Computed values

compound & symmetry & case & functional & remark & result \\
\hline
Sr$_2$Pd$_3$P$_3$ & Immm & r2SCAN structure, axes a < b < c & PBEsol + Boltzmann transport with a constant mean free path & not checked against measurements & transverse Lorentz-force magnetoresistance Δρ/ρ (mean over three axes, B × MFP = 100 T nm) 5.0 %; transverse Lorentz-force magnetoresistance Δρ/ρ (mean over three axes, B × MFP = 1000 T nm) 100 %; longitudinal Lorentz-force magnetoresistance Δρ/ρ$_0$ (three-axis mean, B × mean free path = 100 T nm) 1.7 %; longitudinal Lorentz-force magnetoresistance Δρ/ρ$_0$ (three-axis mean, B × mean free path = 1000 T nm) 30 % \\
unsupported 6-cation-layer Hf$_{0.5}$Zr$_{0.5}$O$_2$ (010) slab cleaved from the monoclinic P21/c phase & - & Hf and Zr in alternate planes, with 2 NH3 taken up on each face per 27 Å² cell & r²SCAN+rVV10 & not checked against measurements; sensitive to the arrangement of H; the k-mesh can miss a band edge & electron affinity from the bulk band edge for the surface with the higher vacuum level 0.54 eV; EA (bulk band edge, lower-vacuum-level surface) 0.46 eV \\
gaseous Ti(CF3)Cl3 & - & name: trichloro(trifluoromethyl)titanium & r²SCAN-D4//ωB97X-D3(BJ) & not checked against measurements & vertical IP 10.84 eV; AIE (cation rearranges) 9.98 eV; electron affinity (vertical) 2.10 eV; adiabatic electron affinity 2.69 eV; anion vertical electron detachment energy (VEDE) 3.04 eV \\
Co(PF3) adsorbed on Co(0001) & - & - & optB88-vdW//rev-vdW-DF2 & the same calculation in rev-vdW-DF2 missed its lab check; a bond is so stretched that an adsorbate may be little more than its pieces; a ligand is bound by another atom than usual; some starts fell apart, so it may be short-lived & E$_{form}$ using solid Co and HF, PH$_3$ and H$_2$ gases as references -1.96 eV \\
gaseous SnCl2(OEt) & - & name: dichloro(ethoxo)tin & ωB97M-V//ωB97X-D3(BJ) & - & proportion of Sn 5s character in the vertically ionised molecular orbital 27 %; proportion of Cl 3p character in the vertically ionised molecular orbital 27 %; proportion of Sn 5p character in the vertically ionised molecular orbital 23 %; proportion of O 2p character in the vertically ionised molecular orbital 15 %; r$_{rms}$ (ionized orbital, vertical ionization) 2.1 Å \\
a-InGaZnO (In:Ga:Zn = 5:1:6) & - & O atom (neighbours Zn at 1.95 Å (which has 4 O), Zn at 1.98 Å (4 O), Zn at 1.99 Å (3 O), Zn at 2.00 Å (4 O); 2.34 Å from the defect) at an O vacancy (charge 0; the missing O was bonded to 1 In and 3 Zn; nearest metals In at 1.5 Å, Zn at 1.8 Å, Zn at 1.9 Å, Zn at 2.6 Å and Zn at 3.0 Å), 1 eV broadening, energy scale calibrated to ZnO's measured peak & r²SCAN with a full core hole & such values missed their lab check; a learned potential made the glass & onset energy of the oxygen K-edge NEXAFS spectrum at the 0.25 Mb level 531.75 eV; centre of gravity of the oxygen K-edge X-ray absorption spectrum over 528–548 eV 538.50 eV; position of the 1st of 2 absorption peaks at the O K edge 535.9 eV; photon energy of O K-edge absorption peak 2 of 2 540.9 eV \\
Gd-on-Hf substitutional defect at a head-to-tail 90° domain wall parallel to (011) in polar o-phase (Pca21) HfO$_2$ & - & a twin that exchanges b and c, by the operation (a,c,b), charge -1, defect at (0.5, 0.5, 0) of the non-polar parent's cell, one defect per 74 Å² of wall & r²SCAN+rVV10 & - & d$_{min}$(Gd) at the lowest-energy domain-wall site 2.19 Å; net atomic charge of Gd from Bader analysis, most stable site at the DW 2.21 e; shortest gadolinium bond in the energetically preferred domain 2.17 Å; Q$_B$(Gd), lower-energy domain 2.20 e \\
clean AlN (10$\bar{1}$0) & - & reaction GaCH3(g) → GaCH3* (adsorption of a growth species), 1.23 nm² cell & rev-vdW-DF2//r²SCAN+rVV10 & not checked against measurements & reaction energy for adsorption (negative if exothermic) -2.14 eV \\
the aqueous cleavage of the Si-Si bond of SiH2(OH)-SiH2PH2 (a cluster model of phosphorus-doped silicon) by OH⁻ & - & 3 further explicit waters, etchant at 1 mol/L, associative path & ωB97M-V/C-PCM//B3LYP-D4 & this method missed its lab check & Gibbs free energy of the reactant complex relative to the separated reactants at 25 °C -14.4 kJ mol⁻¹; free energy of TS1 with respect to the isolated reactants at 25 °C (Si–O formation with 2 H transfers) 31.4 kJ mol⁻¹; relative Gibbs energy of intermediate 1 (adduct, 25 °C, separated reactants = 0) 9.4 kJ mol⁻¹; second-intermediate free energy referenced to the free reactants (bond broken, entering group bonded to the centre, 25 °C) -25.7 kJ mol⁻¹; TS3 free energy referenced to the free reactants (H transfer, 25 °C) -15.8 kJ mol⁻¹; Gibbs free energy of the product complex relative to the separated reactants at 25 °C -107.9 kJ mol⁻¹ \\
gas-phase association complex of MoOF$_4$ and cyclo-(OSiH$_2$OSiH$_2$OSiH$_2$OSiH$_2$) preceding formation of MoO(OSiH$_2$OSiH$_2$OSiH$_2$OSiH$_2$F)F$_3$ & - & singlet; second reactant: a molecular model of a siloxane ring of four Si; surface modeled: silica & PW6B95-D3(BJ)//ωB97X-D3(BJ) & not checked against measurements & relative enthalpy at 298 K (vs. separated reactants) -60.3 kJ mol⁻¹ \\
unsupported 6-cation-layer (001) slab cleaved from ferroelectric o-ZrO$_2$ (Pca21) & - & polar axis c, with 4 H2O taken up on each face per 27 Å² cell, faces named by its polarization as cut & r²SCAN+rVV10 & not checked against measurements & relative energy of the parent bulk polymorph, referenced to bulk monoclinic P21/c 34.8 meV per cation \\
reaction RuH(PF$_3$)$_2$* → Ru(PF$_3$)$_2$* + H* on Ru/Si-terminated CsCl-type RuSi(110) & - & - & RPBE//rev-vdW-DF2 & this method puts whole depositions too far uphill & reaction energy E$_{rxn}$, non-interacting separate adsorbates 0.31 eV \\
Cl_O substitution in the TiN(001)/amorphous HfO$_2$/TiN(001) sandwich containing 5.2 extra O per nm² & - & 2.3 Å from the electrode's outer plane at interface 1, at a site bonded to 1 Hf + 1 Ti, 8.6×10¹³ per cm² & GGA-PBEsol & one site in one model; only its sign was checked against measurements & electron barrier shift (positive for an increase in effective work function) -0.03 eV \\
Mn impurity at the Σ5 (310)[001] symmetric tilt grain boundary in face-centered cubic Cu & - & one solute atom per 0.81 nm² & r²SCAN & not checked against measurements & surface binding energy of the solute relative to a substitutional site in bulk Cu, negative for binding, for the site inherited from the cleaved boundary -0.15 eV \\
gaseous Ta(N(CH3)2)Br4 & - & - & ωB97X-D3(BJ) & - & μ$_{tot}$ 4.64 D \\
H interstitial in amorphous In-Ga-Zn-O (In:Ga:Zn = 2:1:1) & - & mean over samples & DD-PBE0 & a learned potential made the glass; not checked against measurements & conduction band minimum minus the (+1/-1) transition level from the lowest formation energy over sites in each charge state (only the hydride included for -1) -0.65 eV \\
Al(CH3CH(CH2)CH3)3 adsorbed on Al/Ni-terminated NiAl(110) precovered with 1.8 (Cp) per nm² & - & 1.64 nm² cell & rev-vdW-DF2 & this method missed its lab check on clean surfaces; an adsorbed state may be short-lived; it binds differently on the clean surface & ΔE$_{ads}$ relative to the clean surface (positive = weaker adsorption) 0.19 eV \\
CH$_2$NH$_2$* dissociation to CH$_2$NH* + H* at the (111) surface of molybdenum & - & - & RPBE//rev-vdW-DF2 & not checked against measurements & reaction energy E$_{rxn}$, non-interacting separate adsorbates -0.53 eV \\
2-atom palladium nucleus on the clean α-Al$_2$O$_3$(0001) surface & - & lowest form found, unreacted with the surface & HSE06+D3(BJ)//r²SCAN+rVV10 & the same calculation in r2SCAN+rVV10 missed its lab check; the flat form isn't level & energy gain per atom on clustering of isolated adatoms (positive if clustering is favourable) 0.19 eV; binding energy of one atom to the rest of the adsorbed cluster, relative to an isolated adatom (positive if bound) 0.39 eV; energy released per atom on forming the adsorbed cluster from free gas-phase atoms (positive if exothermic) 1.74 eV \\
a-InGaZnO (In:Ga:Zn = 4:2:3) & - & Zn atom (bonded to 4 O; 2.98 Å from the defect) at interstitial H (charge -1; as H on metal; nearest metals In at 1.8 Å, Ga at 2.3 Å, Ga at 2.7 Å, Zn at 2.8 Å and Zn at 3.0 Å) & r²SCAN & not checked against measurements; a learned potential made the glass; usually not the lowest form at this charge; without the cell's charged background, about 0.2 eV higher per unit of positive charge; with the core hole its sign may differ & Zn 1s BE shift (initial state only) vs. mean Zn BE of the defect-free film 0.12 eV; initial-state chemical shift of the Zn 1s XPS binding energy from the same atom's defect-free value 0.10 eV \\
e + Cu(OAc) → Cu+ + OAc- + e (ion-pair production, gas phase) & - & - & ωB97M-V//ωB97X-D3(BJ) & not checked against measurements & thermochemical reaction threshold ΔE(0 K) 8.04 eV \\
decomposition of chemisorbed or physisorbed CCN to surface-bound C2 and N on Al/Sc-terminated Al$_3$Sc(111) & - & - & RPBE//rev-vdW-DF2 & not checked against measurements; the surface itself rearranges & reaction energy E$_{rxn}$, non-interacting separate adsorbates -0.10 eV \\
transition state of the gas-phase oxygen transfer PtCl2(CO) + N2O → PtOCl2(CO) + N2 & - & triplet path, step 1 of 2 & ωB97X-D3(BJ) & - & absolute value of the imaginary frequency 813 cm⁻¹; Σq_Hirshfeld (atoms of reactant 1) 0.17 e; net spin population on the first reactant fragment 1.46 \\
gaseous (1,5-cyclooctadiene)(ethylcyclopentadienyl)iridium (Ir(EtCp)(cod)) & - & C atom (bonded to 2 H and 2 C; C-C 1.53 Å; one of 4 alike), isolated molecule & r²SCAN on r²SCAN+rVV10 geometries & - & Bader charge on C in the ground state 0.08 e; final-state partial charge on C from Bader analysis, including the charge of the core hole -1.04 e; CLS_max − CLS_min for C 1s over like atoms (initial state) 0.06 eV \\
gas-phase reaction AlH2(NiPr2) → AlH2(NHiPr) + propene & - & - & PBE0-D3(BJ) & not checked against measurements & single-step enthalpy barrier at 298 K 280.3 kJ mol⁻¹; Δ‡S (one step, 298 K, 1 bar) 3 J/(mol K) \\
clean Ru(0001) surface & - & reaction Mo(PhEt)2 → C16H19Mo* + H* (by C-H scission; Mo(PhEt)2 = bis(ethylbenzene)molybdenum), 1.01 nm² cell, gas at 10 Pa & transition-state theory on r²SCAN+rVV10 & this method missed its lab check on sticking probabilities; crowded by its periodic images; the adsorbed molecule has a nearly broken bond & Arrhenius activation energy at 250 °C, relative to the adsorbed state 0.31 eV; log10(ν / s⁻¹) of the reaction out of the adsorbed state at 250 °C 14.3; log10 of the rate constant from the adsorbed state in s⁻¹ at 250 °C 11.4 \\
the gas-phase dissociative electron attachment e⁻ + HNO3 → HONO⁻ + O & - & parent molecule: nitric acid & PBE0-D3(BJ)//ωB97X-D3(BJ) & not checked against measurements & thermochemical reaction threshold ΔE(0 K) 2.96 eV \\
SnNb3S6 & P6322 & r2SCAN structure & r²SCAN + SOC + Boltzmann transport with a constant mean free path & the same calculation in r2SCAN missed its lab check; so anisotropic that a polycrystal's value can lie far from the mean & apparent Hall density at T = 295 K based on the magnitude of the average R$_H$ 0.589 ×10²² cm⁻³; Hall mobility μ$_H$ at 295 K per nanometer of mean free path 2.84 cm2/V·s \\
rupture of the silicon-silicon bond in SiH(OSiH$_3$)(SiH$_3$)-SiH$_3$ (a molecular model of native oxide on Si) on attack by the HF$_2$⁻ ion in water & - & 3 further explicit waters, etchant at 1 mol/L, associative path & ωB97M-V/SMD//B3LYP-D4 & this method missed its lab check; rough, as its top isn't a saddle & Δ‡G at 25 °C (greatest increase from the reactants or any preceding local minimum) 77.9 kJ mol⁻¹; log10 of the reaction rate per bond in 1/s from the Eyring equation at 25 °C with 1 M etchant -0.8; log10 k$_{Eyring}$ (second order, per bond, k in L mol⁻¹ s⁻¹, dilute limit, 25 °C) -0.8 \\
Co substituting for Si at the coincidence interface of B20 CoSi(001) with Ta-terminated WC-type TaN(0001) & - & one antisite atom per 1.54 nm², matched at 8:21 surface cells, rotated by 0°, TaN strained by -0.5% and -1.5% & GGA-PBEsol & not checked against measurements; an idealized interface, with no sites tried inside the TaN; the interface was relaxed in a higher electronic state & ΔE$_{seg}$ for the lowest-energy segregation site, bulk CoSi substitutional reference (negative = attractive) -1.16 eV \\
rock-salt phase of MgO & - & stress-free, space group Fm-3m & GGA-PBEsol & not checked against measurements & lowest zone-centre optical mode frequency (16-atom cell, LO–TO splitting neglected) 273 cm⁻¹; ω$_{max}$(Γ) (optical modes, 16-atom cell, no LO-TO splitting) 560 cm⁻¹ \\
c-Si & - & pair made of a substitutional germanium dopant and the carbon interstitial, charge +1, spin 1/2, about Cs symmetry & PBEsol on HSE06 geometries & sensitive to the k-mesh & net spin magnetization summed over all C sites 0.19 electrons; net spin magnetization summed over all Ge sites 0.00 electrons; net spin magnetization summed over all Si sites 0.81 electrons \\